Computed values

crystal & space group & system & functional & remark & result & experimental value \\
\hline
nickeline (NiAs) & P63/mmc & (10-10) surface, 6.2 Å film & PBEsol & - & surface energy γ 1.08 J/m2 & - \\
orthorhombic ScZrGa$_2$Ge$_2$(010) & Amm2 & 7.7 Å film & PBEsol & - & calculated bandgap 0.00 eV & - \\
monoclinic In$_3$Al$_2$GaP$_2$As$_4$ & C2 & - & PBE & - & ΔH$_f$ -0.33 eV atom⁻¹ & - \\
WSeTe & - & freestanding sheet & rSCAN & doubtful & electron affinity χ 4.17 eV & - \\
orthorhombic ordered NiSi$_{0.5}$Ge$_{0.5}$(010) & Pmc2$_1$ & 17.0 Å film & r2SCAN & - & E$_{vac}$ − E$_F$ 4.36 eV & - \\
orthorhombic TiSi(010) & Cmmm & 6.2 Å film & LDA (VWN) & - & calculated bandgap 0.00 eV & bulk TiSi (Pnma): band gap 0 eV (metallic, no gap) \\
rutile VO2 & P42/mnm & (100) surface, 4.5 Å film & PBE & - & DOS near E$_F$ (about ±0.2 eV) 0.390 states/eV per atom; spin polarization around the Fermi energy 99.89 %; maximum local spin moment 1.028 Bohr magnetons & - \\
trigonal CoNi$_2$Si$_6$(10-10) & P-3m1 & 9.8 Å film & vdW-DF & doubtful: it includes the strain energy of another functional's geometry & surface energy γ 1.30 J/m2 & - \\
orthorhombic PbSn$_3$O$_4$ & Pmm2 & freestanding sheet, 1 layer & PBE+D3(BJ) & doubtful & electron affinity χ 2.66 eV & - \\
cubic VN(110) & F-43m & 7.7 Å film & r2SCAN+rVV10 & - & DOS near E$_F$ (about ±0.2 eV) 0.844 states/eV per atom & - \\
rhombohedral ordered SnS$_{1.5}$Te$_{0.5}$ & R-3m & neutral V$_\text{S}$, 24-atom cell, from the pure elements & PBE+D3(BJ) & doubtful: it includes the strain energy of another functional's geometry & defect formation energy 1.45 eV & - \\
orthorhombic SnSi$_2$CGe$_2$ & Imm2 & - & PBEsol & - & average volume per atom 19.1 Å3/atom & - \\
Si4CGe3 & Amm2 & neutral Si vacancy (next to 1 C), 32-atom cell & GFN1-xTB (tight binding) & - & DOS near E$_F$ (about ±0.4 eV) 0.258 states/eV per atom & - \\
ordered Hf$_{0.5}$Zr$_{0.5}$STe & - & freestanding sheet & PBE & - & a-axis lattice constant 3.791 Å; lattice constant b 6.582 Å; thickness between the outermost atoms 3.260 Å & - \\
trigonal ordered CdS$_{0.75}$Se$_{0.25}$ & P3m1 & neutral Se$_\text{S}$ (site 1 of 3), 32-atom cell & r2SCAN & - & average outward breathing displacement of the defect's nearest neighbours 0.077 Å; max. displacement of host atoms 0.097 Å & - \\
trigonal ordered GaSe$_{0.75}$S$_{0.25}$ & P3m1 & under +2% of biaxial strain in the (0001) plane & PBE+D3 & - & calculated largest E$_g$ near the Fermi energy 0.439 eV; calculated HOMO-LUMO gap 0.439 eV & - \\
orthorhombic YScAl$_2$N$_4$ & Pmm2 & - & LDA & doubtful & average high-frequency dielectric constant 8.345; n$_{avg}$ (long-wavelength limit, mean over directions) 2.889 & - \\
monoclinic LaY$_2$LuO$_6$ & Pm & neutral V$_\text{O}$ (next to 2 La and 2 Y), 30-atom cell, from the pure elements & r2SCAN+rVV10 & doubtful: it includes the strain energy of another functional's geometry & defect formation energy 7.05 eV & - \\
rhombohedral ordered Ga$_{0.8}$Al$_{0.2}$As & R3m & neutral V$_\text{Ga}$ (site 3 of 4), 30-atom cell & PBEsol & - & average outward breathing displacement of the defect's nearest neighbours -0.268 Å; max. displacement of host atoms 0.278 Å & - \\
hexagonal TiPdGe(10-10) & P-62m & 3.8 Å film & vdW-DF-cx & - & E$_{vac}$ − E$_F$ 4.50 eV & - \\
monoclinic ordered W$_{0.5}$Mo$_{0.5}$Si$_2$(100) & C2/m & 12.2 Å film & PBE & - & DOS near E$_F$ (about ±0.2 eV) 0.459 states/eV per atom & - \\
hexagonal WN(10-10) & P6$_3$/mmc & 4.9 Å film & PBE & - & E$_{vac}$ − E$_F$ 4.81 eV & WN (phase not stated): work function 5 eV \\
orthorhombic CaZn$_2$Cu$_3$ & Cmmm & - & vdW-DF-cx & - & DOS near E$_F$ (about ±0.4 eV) 0.434 states/eV per atom & - \\
tetragonal Cs$_2$MnHF$_5$ & I4mm & - & r2SCAN & - & maximum local spin moment 2.884 Bohr magnetons & - \\